DFT (PBEsol) run on rock-salt sodium fluoride [No. 225], +0.8% biaxial strain in the (001) plane finished: D_calc = 2.778 g cm⁻³, ⟨d_NN⟩ = 2.306 Å, shortest bond length from F to its first coordination sphere = 2.306 Å, longest F–X distance (X = first-shell neighbor) = 2.333 Å, out-of-plane strain ε_⊥ for the (001) orientation = -0.329 % [expt.: unstrained NaF (cubic, Fm-3m): density = 2.79 g/cm³ (single crystal, 298 K)]
DFT (PBEsol) run on TlCoRhTi [No. 119] finished: D_calc = 11.52 g cm⁻³, ⟨d_NN⟩ = 2.686 Å, a = 4.390 Å, length of lattice vector c = 6.195 Å, mean Tl-site bond distance (CN = 8) = 2.686 Å
DFT (PBEsol) run on Cs2PuO2Br4 [C2/m] finished: D_calc = 4.989 g cm⁻³, ⟨d_NN⟩ = 2.584 Å, a = 12.19 Å, b-axis length = 7.896 Å, length of lattice vector c = 6.080 Å, β (conventional cell) = 101.5 deg
hybrid DFT (HSE06) run on K3LuH2F4 [C2/m] finished: D_calc = 3.169 g cm⁻³, ⟨d_NN⟩ = 2.293 Å, a = 11.20 Å, b-axis length = 6.439 Å, length of lattice vector c = 6.426 Å, β (conventional cell) = 123.1 deg
DFT (r2SCAN) run on In4GaP4Bi [R3m] finished: D_calc = 5.333 g cm⁻³, ⟨d_NN⟩ = 2.538 Å, a = 4.212 Å, length of lattice vector c = 52.41 Å, mean Bi-site bond distance (CN = 4) = 2.823 Å
DFT (r2SCAN) run on MgCdCu2O4 [Cmmm] finished: D_calc = 6.650 g cm⁻³, ⟨d_NN⟩ = 2.115 Å, a = 6.198 Å, b-axis length = 8.646 Å, length of lattice vector c = 3.055 Å, mean Cu-site bond distance (CN = 6) = 2.174 Å
DFT (PBEsol) run on AlAuNi2 [No. 123] finished: D_calc = 11.20 g cm⁻³, ⟨d_NN⟩ = 2.496 Å, a = 2.911 Å, length of lattice vector c = 5.973 Å, mean Ni-site bond distance (CN = 12) = 2.646 Å
DFT (r2SCAN) run on GeSb2Te4 (GST-124) [No. 119] finished: D_calc = 6.165 g cm⁻³, ⟨d_NN⟩ = 3.009 Å, a = 6.080 Å, length of lattice vector c = 12.04 Å, average distance from the Te site to its first coordination shell = 3.035 Å [expt.: GeSb2Te4 (stable, layered, R-3m): density = 6.467 g/cm³ (calculated from lattice parameters)]
r²SCAN+rVV10 run on BiPbF7 [P-1] finished: D_calc = 6.667 g cm⁻³, ⟨d_NN⟩ = 2.067 Å, a = 4.753 Å, b-axis length = 7.267 Å, length of lattice vector c = 8.543 Å, mean Bi-site bond distance (CN = 6) = 2.008 Å
DFT (PBEsol) run on Cu12Mn3Sc [No. 123] (remark: not the ground state) finished: D_calc = 8.066 g cm⁻³, ⟨d_NN⟩ = 2.572 Å, a = 3.688 Å, length of lattice vector c = 14.72 Å, mean Cu-site bond distance (CN = 12) = 2.606 Å
HSE06+D3 run on C18H10I2N2 [No. 14] finished: D_calc = 2.232 g cm⁻³, ⟨d_NN⟩ = 1.230 Å, a = 15.69 Å, b-axis length = 5.814 Å, length of lattice vector c = 8.389 Å, β (conventional cell) = 98.88 deg
DFT (r2SCAN) run on InTe (indium(II) telluride) [No. 225], +1% uniaxial strain along [110] finished: D_calc = 6.634 g cm⁻³, ⟨d_NN⟩ = 3.105 Å, shortest bond length from Te to its first coordination sphere = 3.105 Å, longest Te–X distance (X = first-shell neighbor) = 3.126 Å, strain averaged over the two transverse directions = -0.343 % [expt.: unstrained InTe (tetragonal, I4/mcm): density = 6.29 g/cm³]